## orthorhombic Li6Be3Si2Ge [No. 44]
HSEsol results
remark: doubtful: it includes the strain energy of another functional's geometry
ΔH_mix relative to Li2BeSi (F-43m) and Li2BeGe (F-43m): 0.020 meV/atom